{"formula": "hexagonal tantalum arsenide", "sg": "P-62m, hexagonal", "xc": "PW91", "density of states within about 0.2 eV of the Fermi energy [states/eV per atom]": 0.382}
{"formula": "hexagonal Zr2AlN", "sg": "P6_3/mmc, hexagonal", "case": "(0001) plane strained biaxially by +2%", "xc": "PBEsol", "density of states within about 0.2 eV of the Fermi energy [states/eV per atom]": 0.392}
{"formula": "hexagonal diplatinum silicide", "case": "(0001) plane strained biaxially by -3%", "xc": "rev-vdW-DF2", "density of states within about 0.2 eV of the Fermi energy [states/eV per atom]": 0.223}
{"formula": "HfTa3", "sg": "Cmmm", "case": "+3% uniaxial strain along [001]", "xc": "PBEsol", "density of states within about 0.2 eV of the Fermi energy [states/eV per atom]": 1.504, "E_strained − E_unstrained [meV per atom]": 8.806, "σ_uniaxial (tensile > 0) [GPa]": 5.162}
{"formula": "PtPbSeTe", "sg": "P4/mmm", "xc": "r2SCAN", "density of states within about 0.2 eV of the Fermi energy [states/eV per atom]": 0.416, "⟨vF⟩ [10⁵ m/s]": 9.559}
{"formula": "ZrTaCN", "sg": "R3m", "case": "+4.5% biaxial strain in the (0001) plane", "xc": "r²SCAN+rVV10", "density of states within about 0.2 eV of the Fermi energy [states/eV per atom]": 0.322, "⟨vF⟩ [10⁵ m/s]": 7.311, "E_strained − E_unstrained [meV per atom]": 75.30, "mean biaxial stress (tension positive) [GPa]": 21.97}
{"formula": "GePbCSn", "sg": "P3m1", "xc": "PBEsol", "density of states within about 0.2 eV of the Fermi energy [states/eV per atom]": 0.318}
{"formula": "orthorhombic TiCu", "sg": "Amm2, orthorhombic", "case": "ε_[100] = -3%, uniaxial", "xc": "revTPSS", "density of states within about 0.2 eV of the Fermi energy [states/eV per atom]": 1.013}
{"formula": "tetragonal Ru2RhCoAl4", "sg": "P4/mmm, tetragonal", "xc": "PBE", "remark": "doubtful", "density of states within about 0.2 eV of the Fermi energy [states/eV per atom]": 0.458}
{"formula": "cubic chromium dihydride", "sg": "Fm-3m, cubic", "xc": "r2SCAN", "remark": "not the ground state", "density of states within about 0.2 eV of the Fermi energy [states/eV per atom]": 0.293, "⟨vF⟩ [10⁵ m/s]": 4.529, "spin polarization near the Fermi level [%]": 27.19}
{"formula": "tetragonal Ba2NiCrO6", "sg": "P4/mmm, tetragonal", "xc": "r2SCAN", "density of states within about 0.2 eV of the Fermi energy [states/eV per atom]": 0.403, "spin polarization near the Fermi level [%]": 69.12, "maximum atom-resolved spin moment [μB]": 1.212}
{"formula": "GaSbSeTe2", "sg": "Imm2", "case": "+1% uniaxial strain along [001]", "xc": "PBE+D3", "remark": "doubtful", "density of states within about 0.2 eV of the Fermi energy [states/eV per atom]": 0.344}